Task: estimate the r2SCAN result for MgCd3S4 (P3m1) (+1.5% uniaxial strain along [0001]).
Answer: static permittivity 8.2

Task: estimate the PBEsol result for In5Ga2P5As2 (No. 160) (under an applied pressure of 2 GPa).
Answer: computed band gap 0.21 eV